Compound & Symmetry & Theory & Absorption of a small sphere in water (400 to 700 nm) [μm²/μm³] & Absorption of a small sphere in water (700 to 1350 nm) [μm²/μm³] \\
\hline
La$_2$Sc$_2$O$_5$ & Imma & r2SCAN meta-GGA & 8.0 & 6.7 \\